With harmonic transition-state theory on optB88-vdW//rev-vdW-DF2, we obtain for the reaction Ru(cymene)(chd)* + O* → Ru(cyclo[C(CH(CH2)(CH3))CHCHC(CH3)CHCH])(chd)* + OH* on Ru(10-15) (chd: 1,3-cyclohexadiene, cymene: p-cymene) (remark: the same calculation in rev-vdW-DF2 missed its lab check on barriers; close to its periodic image, so may depend on the cell's size; the barrier may be far too high, as the path may not begin at the reactant's lowest pose) a log10 of the forward rate constant in s⁻¹ at 200 °C, per site at unit coverages of -7.4, a log10 of the forward rate constant in s⁻¹ at 300 °C, per site at unit coverages of -3.9, a log10 of the forward rate constant in s⁻¹ at 400 °C, per site at unit coverages of -1.3 and a common logarithm of the rate constant of the back reaction in s⁻¹ per site, at 300 °C and unit coverages of 0.9.